Simulation summary

crystal  case  functional  remark  infrared band strength per cell, summed over the two in-plane axes [km/mol]
α-cristobalite SiO2(101) with 4.9 single silanols per nm²  band of the symmetric C-H stretch of CH3 bonded to Hf (one mode per cell) at the reacting site after the step O-H* + Hf(MeCp)2Me(OMe) → O-Hf(MeCp)2Me* + MeOH, 1.6 nm² cell  GGA-PBEsol  not checked against measurements; the product may have lower forms; rough, from few k-points  36